Calculated properties

We ran GGA-PBEsol on MgPbSSe (space group R3m, #160) and found that its calculated band-gap energy is 0.67 eV.
When L12 TaIr3 (space group Pm-3m) is calculated with GGA-PBE, the density of states N(E) averaged over approximately EF ± 0.2 eV is 0.368 states/eV per atom and the mean magnitude of the group velocity on the Fermi surface is 5.987 10⁵ m/s.